Calculated properties

compound, space group, functional, a-axis lattice constant [Å], lattice parameter b [Å], cell parameter along the c axis [Å], density [g/cm³], average nearest-neighbor distance [Å], conventional-cell β [deg]
RhSbO4, P21/c, DFT-HSE06, 5.530, 4.633, 5.593, 7.233, 1.972, 112.3